Formula  Symmetry  Case  Theory  Remark  Directional harmonic mean hole mass ⟨1/mh*⟩⁻¹ [m_0]
corundum-type In2O3  R-3c  +3% shear strain between [1-100] and [0001]  PBEsol  doubtful  1.557